First-principles data

Pb3HfSn2S9 (space group Cmmm, #65) was studied in PET-OMat-S (machine-learned potential), where its energy of formation equals -0.42 eV per atom.

Within DFT (PBEsol), Pb2Hg3S4Se (space group Imm2, #44) is found to have a volume of 29.5 Å³ per atom.